Calculated properties

NbMo2O6 in P42/mnm, No. 136, biaxially strained by +1.5% in the (100) plane
functional: r²SCAN
average DOS within approximately ±0.4 eV of the Fermi level: 0.338 states/eV per atom
strain energy: 4.433 meV/atom
avg. in-plane stress (+ = tension): 4.281 GPa

AlHf2NbO8 in I-4m2, No. 119, biaxially strained by -2.4% in the (001) plane
functional: SevenNet-l3i5 (machine-learned potential)
strain energy: 15.73 meV/atom
avg. in-plane stress (+ = tension): -8.716 GPa

Sr2PtCoSi2 in P-4m2, No. 115, biaxially strained by -1.6% in the (001) plane
functional: MACE-MPA-0 (machine-learned potential)
remark: doubtful: it relaxed to a cell whose proportions differ from the given one's by over 8%
strain energy: 2.532 meV/atom
avg. in-plane stress (+ = tension): -1.092 GPa

Zn2MoO4 in C2/c, No. 15, under uniaxial strain of +1.2% in the [010] direction
functional: PBEsol
V/N: 13.2 Å3/atom